| Formula | Symmetry | Case | Method | Result |
|---|---|---|---|---|
| LaSc$_{2}$Si | Cmcm | - | PET-MAD-S 1.6 (machine-learned potential) | Voigt–Reuss–Hill shear modulus 27.27 GPa; E$_{VRH}$ 70.70 GPa; maximum phonon frequency at Γ (simulation cell) 229.0 cm^-1; Poisson's ratio (Voigt–Reuss–Hill average) 0.296; isotropic aggregate V$_{P}$ 4.725 km/s; speed of sound (shear waves, polycrystal) 2.543 km/s |
| BaSrAu$_{2}$P$_{2}$ | I-4m2 | superlattice with 1/1 periodicity | SevenNet-l3i5 (machine-learned potential) | Voigt–Reuss–Hill shear modulus 17.59 GPa; E$_{VRH}$ 47.43 GPa; elastic stiffness coefficient c$_{11}$ 77.90 GPa; elastic stiffness coefficient c$_{12}$ 30.78 GPa; elastic stiffness coefficient c$_{13}$ 42.75 GPa; elastic stiffness coefficient c$_{33}$ 84.01 GPa |
| HgGeS | Pmmn | - | PET-OMAD-S+D3(BJ) (machine-learned potential) | Voigt–Reuss–Hill shear modulus 16.14 GPa; E$_{VRH}$ 42.55 GPa; Poisson's ratio (Voigt–Reuss–Hill average) 0.319; isotropic aggregate V$_{P}$ 2.715 km/s; speed of sound (shear waves, polycrystal) 1.401 km/s; θ$_{D}$^el 170.5 K |
| NiSiGe | P4/mmm | 2 + 2 superlattice | SevenNet-0 (machine-learned potential) | Voigt–Reuss–Hill shear modulus 22.53 GPa; E$_{VRH}$ 63.72 GPa; Poisson's ratio (Voigt–Reuss–Hill average) 0.414; isotropic aggregate V$_{P}$ 5.035 km/s; speed of sound (shear waves, polycrystal) 1.925 km/s; θ$_{D}$^el 266.5 K |